* rhombohedral Co₂AgCu(112̄0) surface in R3m, 3.9 Å film: HSE12s (remark: doubtful: the run may have ended in a false, metastable or unconverged electronic or spin state) density of states within about 0.2 eV of the Fermi level 0.316 states/eV per atom, spin polarisation near the Fermi level -15.83 %, largest spin moment on one atom 2.483 μB